Crystal	Space group	Method	Maximum atomic magnetic moment μ$_{max}$ [μ_B]	Saturation magnetization [T]	Energy gain of the FM state over the most stable alternative spin configuration [meV per magnetic atom]
GdMn2O5	Pbam	r2SCAN	6.88	0.00	-21